DFT results

[HSE] HfPSe in Immm: theoretical Eg (with SOC) = 0.00 eV
[r²SCAN] LaPd₂Zn₂ in C2/m: formation energy per atom = -0.65 eV per atom
[r²SCAN] Rh₄CuZn₅ in P4/mmm: theoretical bandgap = 0.00 eV
[r²SCAN] MgPd₃ in Fm3̄m: perceptual lightness L* = 82, CIELAB a* = 0.00, b* = 7, C*ab = 7
[HSE] SrZnOS in Cmc2₁: theoretical bandgap = 3.80 eV
[r2SCAN shifted to the HSE06 gap] Na₃Cr₃TiSe₈ in R3̄m: long-wavelength index of refraction = 3.03, high-frequency dielectric constant = 9.20, real refractive index (589 nm) = 3.19, birefringence in the long-wavelength limit = 0.660, optical anisotropy Δn (589 nm) = 0.264, direct absorption edge (α = 1 μm⁻¹) = 1.20 eV
[r2SCAN+rVV10] C₅H₅N₅ in P2₁/c: average Bader charge of C = 0.77 e, average Bader charge of H = 0.16 e, average Bader charge of N = -0.94 e
[r²SCAN] Zr2AuGa in P4/mmm: formation energy per atom = -0.54 eV per atom
[r²SCAN] Ba3Sc2PuO9 in P-3m1: Pu magnetic moment = 2.03 μB
[HSE] Ru₂TiSn in P4/mmm: theoretical bandgap = 0.00 eV
[HSE] La₃OsO₈ in P1̄: theoretical Eg (direct) = 1.44 eV
[r²SCAN] Ba₄AgBi₃O₁₂ in Im3̄m: V/N = 15.8 Å^3/atom